Simulation summary

When Cu3SrO4 (Cmmm, no. 65) is calculated with HSE06, the V/N is 13.5 Å³/atom.